[HSE] indium(III) chloride (InCl3) in C2/m: calculated least direct gap = 4.97 eV
[HSE] Cu2CdGeF8 in Cmmm: calculated least direct gap = 1.02 eV
[HSE] VSbO5 in P21/m: calculated least direct gap = 4.15 eV
[HSE] zinc tungstate (ZnWO4) in P2/c: calculated least direct gap = 4.44 eV
[HSE] RbNaSn2P2 in P-3m1: calculated least direct gap = 0.98 eV
[HSE] ordered GeI0.5Cl1.5 in Pm: calculated least direct gap = 3.29 eV
[HSE] Ca2HfTiN4 in Pmm2: calculated least direct gap = 2.12 eV
[HSE] MnAgAs in P4/nmm: calculated least direct gap = 0.89 eV
[HSE] Pb2ZrTiO6 in R3m: calculated least direct gap = 3.94 eV, density = 8.03 g/cm³, energy above competing phases = 42 meV/atom
[r²SCAN] CaTcH8 in I4mm: calculated least direct gap = 1.45 eV
[HSE] BaCuTeF in P4/nmm: calculated least direct gap = 1.90 eV; vs experiment: band gap = 2.3 eV (P4/nmm, 298 K, bulk)
[HSE] ordered Rb0.5K0.5TaO3 in P4/mmm: calculated least direct gap = 3.97 eV
[HSE] TlSr2SbO6 in R3: calculated least direct gap = 3.42 eV, density = 6.60 g/cm³, energy above competing phases = 26 meV/atom
[HSE] AgBiGe3Te5 in R3m: calculated least direct gap = 1.10 eV
[HSE] CsAgTe in P63/mmc: calculated least direct gap = 1.47 eV
[HSE] BiSbO2I2 in P4mm: calculated least direct gap = 2.40 eV